KIn2Sb2 (P6_3/mmc, #194) was studied in r2SCAN+rVV10, where its ratio of the second-largest to the largest principal plasma energy equals 1, its solar-weighted absorptance of a planar surface equals 68 %, its visible light transmission (VLT) at 200 nm film thickness equals 4 %, its −ε_1/ε_2 at 555 nm equals 0.00, its reflectance R at λ = 555 nm equals 31 % and its ΔR between polarizations at 555 nm equals 2 points.
Within r2SCAN, Ta2Se (P4/nmm, #129) is found to have a ratio of the second-largest to the largest principal plasma energy of 1, a solar-weighted absorptance of a planar surface of 45 %, a visible light transmission (VLT) at 10 nm film thickness of 31 %, a −ε_1/ε_2 at 633 nm of 0.10, a reflectance R at λ = 633 nm of 53 % and a ΔR between polarizations at 633 nm of 7 points.
Within r2SCAN, Dy6Ni2Sn (Immm) is found to have a ratio of the second-largest to the largest principal plasma energy of 0.99, a solar-weighted absorptance of a planar surface of 44 %, a visible light transmission (VLT) at 10 nm film thickness of 28 %, a −ε_1/ε_2 at 633 nm of 0.12, a reflectance R at λ = 633 nm of 54 % and a ΔR between polarizations at 633 nm of 13 points.
Within r2SCAN, Bi6NbO12 (R-3) is found to have a ratio of the second-largest to the largest principal plasma energy of 1, a solar-weighted absorptance of a planar surface of 81 %, a visible light transmission (VLT) at 10 nm film thickness of 88 %, a −ε_1/ε_2 at 633 nm of 0.00, a reflectance R at λ = 633 nm of 16 % and a ΔR between polarizations at 633 nm of 1 points.
In2BiTe (R-3m, #166) was studied in r2SCAN+rVV10, where its ratio of the second-largest to the largest principal plasma energy equals 0.98, its solar-weighted absorptance of a planar surface equals 36 %, its visible light transmission (VLT) at 10 nm film thickness equals 14 %, its −ε_1/ε_2 at 633 nm equals 0.03, its reflectance R at λ = 633 nm equals 64 % and its ΔR between polarizations at 633 nm equals 2 points.
Within r2SCAN+rVV10, Y2GeAs (Cmcm, #63) is found to have a ratio of the second-largest to the largest principal plasma energy of 0.63, a solar-weighted absorptance of a planar surface of 58 %, a visible light transmission (VLT) at 10 nm film thickness of 36 %, a −ε_1/ε_2 at 633 nm of 0.00, a reflectance R at λ = 633 nm of 34 % and a ΔR between polarizations at 633 nm of 2 points.
Within r2SCAN, Sc6CN2 (C2/m) is found to have a ratio of the second-largest to the largest principal plasma energy of 0.83, a solar-weighted absorptance of a planar surface of 56 %, a visible light transmission (VLT) at 10 nm film thickness of 50 %, a −ε_1/ε_2 at 800 nm of 0.217, a reflectance R at λ = 800 nm of 55 % and a ΔR between polarizations at 800 nm of 18 points.
Within r2SCAN, ErNiAl4 (Cmcm, #63) is found to have a ratio of the second-largest to the largest principal plasma energy of 0.88, a solar-weighted absorptance of a planar surface of 38 %, a visible light transmission (VLT) at 10 nm film thickness of 17 %, a −ε_1/ε_2 at 633 nm of 0.00, a reflectance R at λ = 633 nm of 57 % and a ΔR between polarizations at 633 nm of 4 points.
Within r2SCAN, Ca4Au5Ge3 (Cm) is found to have a ratio of the second-largest to the largest principal plasma energy of 0.56, a solar-weighted absorptance of a planar surface of 46 %, a visible light transmission (VLT) at 10 nm film thickness of 28 %, a −ε_1/ε_2 at 633 nm of 0.10, a reflectance R at λ = 633 nm of 53 % and a ΔR between polarizations at 633 nm of 16 points.
Within r2SCAN, half-Heusler NiZnSb is found to have a ratio of the second-largest to the largest principal plasma energy of 1, a solar-weighted absorptance of a planar surface of 39 %, a visible light transmission (VLT) at 10 nm film thickness of 30 %, a −ε_1/ε_2 at 633 nm of 0.00, a reflectance R at λ = 633 nm of 37 % and a ΔR between polarizations at 633 nm of 0 points.
AgAuTe4 (P2/c) was studied in r2SCAN+rVV10 (remark: only rough, in a semimetal), where its ratio of the second-largest to the largest principal plasma energy equals 0.97.
Within r2SCAN+rVV10, Sr2Au3As (Imm2, #44) is found to have a ratio of the second-largest to the largest principal plasma energy of 0.83, a solar-weighted absorptance of a planar surface of 53 %, a visible light transmission (VLT) at 10 nm film thickness of 30 %, a −ε_1/ε_2 at 1550 nm of 0.30, a reflectance R at λ = 1550 nm of 48 % and a ΔR between polarizations at 1550 nm of 46 points.
Co2ZnSi (P4/mmm, #123) was studied in r2SCAN, where its ratio of the second-largest to the largest principal plasma energy equals 0.94, its solar-weighted absorptance of a planar surface equals 46 %, its visible light transmission (VLT) at 200 nm film thickness equals 0.00 %, its −ε_1/ε_2 at 555 nm equals 0.12, its reflectance R at λ = 555 nm equals 52 % and its ΔR between polarizations at 555 nm equals 6 points.
Nb5Se2 (I4/mmm) was studied in r2SCAN, where its ratio of the second-largest to the largest principal plasma energy equals 1, its solar-weighted absorptance of a planar surface equals 42 %, its visible light transmission (VLT) at 10 nm film thickness equals 28 %, its −ε_1/ε_2 at 633 nm equals 0.04, its reflectance R at λ = 633 nm equals 55 % and its ΔR between polarizations at 633 nm equals 10 points.
Within r2SCAN, LaPdSn (P-62m, #189) is found to have a ratio of the second-largest to the largest principal plasma energy of 0.60, a solar-weighted absorptance of a planar surface of 46 %, a visible light transmission (VLT) at 200 nm film thickness of 0.00 %, a −ε_1/ε_2 at 555 nm of 0.00, a reflectance R at λ = 555 nm of 52 % and a ΔR between polarizations at 555 nm of 10 points.
Bi4AsTe7 (P-3m1, #164) was studied in r2SCAN, where its ratio of the second-largest to the largest principal plasma energy equals 1, its solar-weighted absorptance of a planar surface equals 29 %, its visible light transmission (VLT) at 10 nm film thickness equals 8 %, its −ε_1/ε_2 at 633 nm equals 0.44, its reflectance R at λ = 633 nm equals 76 % and its ΔR between polarizations at 633 nm equals 0 points.
Within r2SCAN, Ca3Pt4Al7 (C2/m, #12) is found to have a ratio of the second-largest to the largest principal plasma energy of 0.71, a solar-weighted absorptance of a planar surface of 33 %, a visible light transmission (VLT) at 10 nm film thickness of 26 %, a −ε_1/ε_2 at 633 nm of 0.62, a reflectance R at λ = 633 nm of 66 % and a ΔR between polarizations at 633 nm of 7 points.
Within r2SCAN, Sn4SbTe3 (I4/mmm, #139) is found to have a ratio of the second-largest to the largest principal plasma energy of 1, a solar-weighted absorptance of a planar surface of 29 %, a visible light transmission (VLT) at 10 nm film thickness of 12 %, a −ε_1/ε_2 at 633 nm of 0.58, a reflectance R at λ = 633 nm of 75 % and a ΔR between polarizations at 633 nm of 2 points.
fluorite-type nickel disilicide was studied in r2SCAN, where its ratio of the second-largest to the largest principal plasma energy equals 1, its solar-weighted absorptance of a planar surface equals 47 %, its visible light transmission (VLT) at 10 nm film thickness equals 26.2 %, its −ε_1/ε_2 at 555 nm equals 0.00, its reflectance R at λ = 555 nm equals 45 % and its ΔR between polarizations at 555 nm equals 0 points.
titanium diantimonide (TiSb2) (I4/mcm, #140) was studied in r2SCAN, where its ratio of the second-largest to the largest principal plasma energy equals 0.91, its solar-weighted absorptance of a planar surface equals 45 %, its visible light transmission (VLT) at 10 nm film thickness equals 16 %, its −ε_1/ε_2 at 633 nm equals 0.00, its reflectance R at λ = 633 nm equals 58 % and its ΔR between polarizations at 633 nm equals 9 points.
ZrCo3B2 (P6/mmm, #191) was studied in r2SCAN+rVV10, where its ratio of the second-largest to the largest principal plasma energy equals 0.43, its solar-weighted absorptance of a planar surface equals 39 %, its visible light transmission (VLT) at 10 nm film thickness equals 22 %, its −ε_1/ε_2 at 633 nm equals 0.22, its reflectance R at λ = 633 nm equals 62 % and its ΔR between polarizations at 633 nm equals 6 points.
In3Se4 (R-3m, #166) was studied in r2SCAN+rVV10, where its ratio of the second-largest to the largest principal plasma energy equals 1, its solar-weighted absorptance of a planar surface equals 62 %, its visible light transmission (VLT) at 10 nm film thickness equals 60 %, its −ε_1/ε_2 at 633 nm equals 0.00, its reflectance R at λ = 633 nm equals 25 % and its ΔR between polarizations at 633 nm equals 5 points.
TaV2W2Si10 (I4/mmm, #139) was studied in r2SCAN, where its ratio of the second-largest to the largest principal plasma energy equals 1, its solar-weighted absorptance of a planar surface equals 53 %, its visible light transmission (VLT) at 200 nm film thickness equals 0.00 %, its −ε_1/ε_2 at 555 nm equals 0.00, its reflectance R at λ = 555 nm equals 46 % and its ΔR between polarizations at 555 nm equals 9 points.
Within r2SCAN+D4, laitakarite (Bi4Se3) (R-3m, #166) (remark: only rough, in a semimetal) is found to have a ratio of the second-largest to the largest principal plasma energy of 1.